Calculated properties

[r²SCAN] monoclinic TlReO4 in No. 14: electron mass (along c) = 1.6 m_e, electron mass (along a) = 3.8 m_e, electron mass (along b) = 18 m_e
[r2SCAN+rVV10] orthorhombic SnO in No. 57: electron mass (along c) = 0.28 m_e, electron mass (along b) = 0.44 m_e, electron mass (along a) = 0.47 m_e
[r2SCAN+rVV10] monoclinic Cs2CaThTe4 in No. 10: electron mass (along b) = 0.39 m_e, electron mass (along [101]) = 0.61 m_e, electron mass (at 8° from [10−1]) = 3.6 m_e
[r²SCAN] Ho2HgO4 in C2/m: electron mass (at 15° from a) = 0.76 m_e, electron mass (along b) = 1.2 m_e, electron mass (at 15° from the normal to the ab plane) = 3.4 m_e